DFT results

## Sn_Ga defect near the interface between amorphous Al2O3 and the amorphous InGaZnO4 beneath it, within non-crystalline InGaZnO4, 0.6 Å from interface no. 1
TASK results
remark: one site in one model; shallow levels aren't counted
stable charge state q for any E_F in the a-InGaZnO4 gap: 1 e

## Al_Ga with an additional H near the a-SiO2/a-InGaZnO4 interface, model 2, within non-crystalline InGaZnO4, 2.3 Å from interface no. 1
r2SCAN results
remark: one site in one model; shallow levels aren't counted
stable charge state q for any E_F in the a-InGaZnO4 gap: 1 e